Simulation summary

At the HSE12s level, the (001) facet of monazite-type strontium selenate (3.5 Å film) shows a computed band gap of 6.34 eV.

According to PBEsol+D3(BJ)+U+SOC, ErAgTe2 (P-42_1m) has a computed band gap of 0.00 eV.

According to HSE06, the (010) facet of MgSn5Te6 (C2/m) (13.2 Å film) has a computed band gap of 0.92 eV.

At the r2SCAN level, the (110) facet of ScHfCoZn (P4mm) (6.7 Å film) shows a computed band gap of 0.00 eV.

According to HSE06, Zr5NbBC4 (C2/m) has a computed band gap of 0.00 eV.

According to HSE06, the (010) facet of Hf4CN (Cmmm) (15.1 Å film) has a computed band gap of 0.00 eV.

According to HISS+SOC, the (100) surface of Cs2TlCl5 (I4mm) (7.7 Å film) has a computed band gap of 4.31 eV.

At the r2SCAN+SOC level, SrCuS2 (Cmcm) shows a computed band gap of 0.00 eV.